When platinum cobalt oxide delafossite is calculated with r²SCAN, the nearest neighbours (Co–O) is 1.89 Å and the nearest neighbours (Pt–O) is 2.00 Å.

We ran r²SCAN on Ag3Mg4F12 (Im-3) and found that its net moment is 0.05 μB per atom.

We ran r²SCAN on HgBeTe2 (I-42d, tetragonal) and found that its powder d is 79.7 pm/V, its largest d with pump and harmonic polarised alike is 109 pm/V and its Miller ratio is 0.132 pm/V.

When Lu6UO12 (R-3, rhombohedral) is calculated with r²SCAN, the highest phonon frequency is 735 cm-1, the mean phonon frequency is 314 cm-1, the Debye temperature of the mean phonon frequency is 603 K, the widest phonon gap is 58 cm-1, the zero point energy is 58.4 meV/atom and the isochoric specific heat at 298 K is 0.257 J/(g K).